Simulation summary

With DFT-PBEsol, we obtain for Ga2Al5As5Bi2 (#160) a formation energy per atom of -0.24 eV per atom.
Calculations on NiPt2Mo (#123) with DFT-PBEsol yield a bulk modulus of 274 GPa.
With DFT-PBEsol, we obtain for ZnCdMgO3 (#156) (-1% biaxial strain in the (0001) plane) an average volume per atom of 13.1 Å3/atom.
With DFT-HSE06, we obtain for GaZn2MgSr (#44) a computed energy gap of 0.00 eV.
Calculations on Y2GeC (#166) with DFT-PBEsol yield a bulk modulus of 86 GPa.
Calculations on alpha-Sn (#227) (at 1 GPa) with MS-B86bl yield a DOS within ~0.2 eV of E_F of 0.057 states/eV per atom.
With DFT-PBEsol, we obtain for MgAg2Te2 (P-3m1) (remark: doubtful) a static ε_r of 24.7.
Calculations on GaCu2BaGe (#119) with DFT-PBEsol yield a crystal density of 6.844 g/cm³, an average nearest-neighbor distance of 2.676 Å, a cell parameter a of 4.315 Å, a lattice parameter c of 10.60 Å and a ⟨d_NN⟩ (Cu site, 5-fold coordination) of 2.555 Å.
Calculations on Sn8RhRu3 (#89) with DFT-PBEsol yield a DOS within ~0.4 eV of E_F of 0.571 states/eV per atom.
Calculations on ordered Ga0.25Al0.75N (#166) (-3% biaxial strain in the (0001) plane, other dimensions held) with DFT-r2SCAN yield a total energy per atom referenced to zero strain of 39.01 meV/atom and an average of the two in-plane principal stresses (tension taken as positive) of -25.66 GPa.
Calculations on Ni2Mo (#227) (on the lattice of NbNi2) with DFT-PBEsol yield a net magnetic moment μ of 0.04 Bohr magnetons per atom.
With PET-MAD-S 1.6 (machine-learned potential), we obtain for Zn3La2Ge (#25) a formation energy per atom of -0.62 eV per atom.